{"compound": "gaseous PMe2Ph", "system": "name: dimethyl(phenyl)phosphine", "method": "binary-encounter-Bethe (BEB) theory on G0W0 levels//ωB97X-D3(BJ)", "remark": "not checked against measurements", "electron-impact ionisation rate coefficient for Maxwellian electrons at kT = 2 eV [m³/s]": 9.8e-16, "electron-impact ionisation rate coefficient for Maxwellian electrons at kT = 3 eV [m³/s]": 6.7e-15, "electron-impact ionisation rate coefficient for Maxwellian electrons at kT = 5 eV [m³/s]": 3.8e-14, "electron-impact ionisation rate coefficient for Maxwellian electrons at kT = 10 eV [m³/s]": 1.8e-13}
{"compound": "Cl-modified a-HfO2 (O → 2 Cl, 0.8 per nm²), initially bare", "system": "recoil ejection of Cl from the surface, Cl atom 0.44 Å below the topmost atom, with 2 Cl-Hf bonds to the surface, recoil along the outward surface normal, 1.19 nm² cell, 0 K", "method": "PBEsol on r2SCAN geometries", "remark": "not checked against measurements; a learned potential made the glass", "energy cost of removing a neutral chlorine atom with all atomic positions fixed [eV]": 5.90}
{"compound": "baddeleyite (zirconium oxide)", "system": "Ge incorporated on the Zr sublattice neighboring C incorporated on the O sublattice, charge -1, spin 1/2, on the O site with 4 Zr at a mean 2.21 Å, about C1 symmetry, nucleus: O with 3 Zr at 2.04 to 2.15 Å, 2.71 Å from the atom with the most spin", "method": "HSE06", "remark": "this charge is never the stable one", "¹⁷O HFC principal value A_ii (lowest in magnitude) [MHz]": -4.85, "oxygen-17 hyperfine interaction tensor eigenvalue with the middle absolute value [MHz]": -5.33, "¹⁷O principal hyperfine coupling constant (largest in magnitude) [MHz]": -12.9, "core correction A_1c to the ¹⁷O Fermi-contact hyperfine coupling [MHz]": 1.78}
{"compound": "m-HfO2(001) on a-SiO2", "system": "O vacancy (charge 0; 3.4 Å into the amorphous SiO2 from the interface; nearest its centre are Si at 1.3 Å, Si at 1.4 Å and O at 2.5 Å) in a stack", "method": "PBEsol on HSE06 geometries", "remark": "atoms' shifts narrowly missed their lab check; one small model of the interface", "initial-state Si 2p XPS shift produced by the defect at a single atomic site 1.3 Å from its center [eV]": 0.00, "initial-state Si 2p XPS shift produced by the defect at a single atomic site 1.4 Å from its center [eV]": -0.05, "initial-state ΔBE(O 1s) due to the defect (avg. of 4 atoms, lower ΔBE of 2 site types 2.5 Å from defect center) [eV]": 0.02, "change in O 1s binding energy on introducing the defect (initial-state model, single atom, higher in value of 2 kinds of site 2.5 Å from the defect centre) [eV]": 0.06, "initial-state O 1s XPS shift produced by the defect at a single atomic site 2.6 Å from its center [eV]": -0.02, "initial-state O 1s XPS shift produced by the defect at a single atomic site 3.3 Å from its center [eV]": -0.09}
{"compound": "C (carbon)", "space_group": "#227", "system": "Mg at a substitutional site neighboring B at a substitutional site, charge +1, C3v symmetry, local vibrational mode: the only one, 2-fold degenerate", "method": "RPBE at r2SCAN's lattice", "harmonic frequency ω [cm⁻¹]": 1368}
{"compound": "clean (110) surface of molybdenum", "system": "band of the antisymmetric C-H stretch of CH3 bonded to Ga (2 modes per cell) at the reacting site after the step GaMe3 → GaMe2* + Me*, 1.1 nm² per periodic cell", "method": "rev-vdW-DF2", "remark": "the product may have lower forms", "bond length averaged over the stretching bonds [angstrom]": 1.100}
{"compound": "AlMo3", "space_group": "#223", "system": "freestanding [110]-oriented nanowire, 0.81 nm in diameter,, 24 atoms per unit cell, composition Al6Mo18", "method": "r2SCAN", "remark": "this method missed its lab check on elements' work functions; magnetic here, unlike the bulk, perhaps spuriously", "work function Φ [eV]": 3.60}
{"compound": "vapor-phase protolysis AlH(CH3)2 + (CH3)2NNH2 -> AlH(CH3N(CH3)NH)(CH3) + CH4", "method": "PBE0-D3(BJ)//ωB97X-D3(BJ)", "remark": "the same calculation in ωB97M-V missed its lab check on activation energies", "enthalpy of the singlet transition state relative to the separated reactants at 298 K [kJ/mol]": -2.0}
{"compound": "cubic yttrium(III) oxide", "system": "Cu incorporated on the Y sublattice, charge 0, spin 1, on the Y site with 6 O at a mean 2.28 Å, about S6 symmetry, nucleus: Cu with 6 O at 2.13 Å, part of the defect and with the most spin", "method": "PBEsol on HSE06 geometries", "remark": "not checked against measurements", "copper-63 quadrupolar coupling constant [MHz]": 5.82}
{"compound": "the aqueous cleavage of the Ge-O bond of Ge(OGeH3)(OH)2-OGeH3 (a cluster model of GeO2) by H2O2 (keeping its O-O bond)", "system": "3 further explicit waters, etchant at 1 mol/L, associative path", "method": "ωB97M-V/C-PCM//B3LYP-D4", "remark": "this method missed its lab check", "Gibbs free energy of activation ΔG‡ at 25 °C for the greatest climb from the reactants or any previously reached minimum [kJ/mol]": 57.5, "decadic logarithm of the Eyring–Polanyi rate per bond in s⁻¹ at 25 °C with etchant at 1 mol dm⁻³": 2.7}
{"compound": "clean (111) surface of aluminum", "system": "band of the antisymmetric C-H stretch of CH3 bonded to Si (6 modes per cell) at the reacting site before the step SiMe3* → SiMe2* + Me* (earlier: SiMe3(NMe2) dissociates at its bond to NMe2), 1.1 nm² per periodic cell", "method": "r2SCAN+rVV10", "remark": "such values missed their lab check in r2SCAN+rVV10", "intensity-weighted band center in the harmonic approximation [cm⁻¹]": 3067, "anharmonic wavenumber estimated from a Morse potential [cm⁻¹]": 2936, "ν̃_harm with H replaced by ²H [cm⁻¹]": 2268}
{"compound": "wurtzite aluminum nitride", "system": "Al-site vacancy neighboring Hf incorporated on the Al sublattice, charge +1, spin 3/2, about Cs symmetry, nucleus: Al with 4 N at 1.87 to 1.88 Å, 1.87 Å from the atom with the most spin, mean of 2 alike", "method": "PBEsol on HSE06 geometries", "remark": "the ground state is unsure", "²⁷Al quadrupolar coupling constant [MHz]": -2.61, "local spin population from Voronoi analysis [electrons]": 0.002}
{"compound": "non-crystalline In–Ga–Zn oxide with [In]:[Ga]:[Zn] = 2:1:3", "system": "Ga atom (bonded to 4 O; 3.75 Å from the defect) at an O vacancy holding one H (charge -1; as H on metal; the missing O was bonded to 2 In and 2 Zn; nearest metals In at 1.4 Å, In at 2.3 Å, Zn at 2.4 Å, Zn at 3.1 Å and Zn at 3.1 Å)", "method": "HSE06 on r2SCAN geometries", "remark": "such values missed their lab check; a learned potential made the glass; it may ionize in a larger cell; metals trap two of the electrons, and in HSE06 such forms are almost never as stable as charge +1; the sign means little, as η is near 1", "gallium-71 quadrupolar coupling C_Q [MHz]": -9.0}
{"compound": "GaN (gallium(III) nitride)", "space_group": "#186", "system": "Li replacing Ga at an edge-type threading dislocation with an a-type Burgers vector, Burgers vector 1/3⟨11-20⟩, line along [0001], glide plane (1-100), core structure: 5/7 ring, one defect per 10.4 Å of line", "method": "r2SCAN", "remark": "not checked against measurements", "Fermi level above the bulk VBM at which the defect in the bulk changes between charge states 0 and -1 [eV]": 0.25, "Fermi level above the bulk VBM at which the defect in the bulk changes between charge states -1 and -2 [eV]": 0.73}
{"compound": "Ru(0001), with a quarter layer of O in hcp hollows (2×2)", "system": "band of the C-H stretch of CH3 bonded to N (mixed with the antisymmetric C-H stretch of CH3 bonded to N; the 2nd highest in wavenumber of 4 such; 2 modes per cell) at the reacting site after the step Hf(NMe2)4 → Hf(NMe2)3* + NMe2*, 1.0 nm² cell", "method": "r2SCAN+rVV10", "remark": "not checked against measurements; the product may have lower forms", "IR intensity per cell with the field normal to the surface [km/mol]": 59}
{"compound": "amorphous In-Ga-Zn oxide (In:Ga:Zn = 1:3:2)", "system": "O atom (bonded to 1 Ga and 2 Zn; 3.75 Å from the defect) at interstitial H (charge +1; as a hydroxyl; nearest metals Ga at 2.4 Å, Zn at 2.6 Å, Ga at 2.7 Å, Ga at 2.9 Å and Zn at 3.0 Å)", "method": "HSE06 on r2SCAN geometries", "remark": "such values missed their lab check; a learned potential made the glass", "¹⁷O C_Q [MHz]": 4.38}